Simulation summary

We ran rev-vdW-DF2 on CNC(CH₂)NC adsorbed on Ru(0001) with an N precoverage of 3.9 nm⁻² (1.02 nm² of surface per periodic cell) (remark: this method missed its lab check on clean surfaces; the layer rearranges into a higher form than its reference, and a lower one may exist; the search may have missed a lower arrangement of the layer) and found that its formation energy (gas-phase references: CH₄, NH₃, H₂) is 6.36 eV and its weakening of adsorption relative to the clean surface (positive if weaker) is 1.12 eV.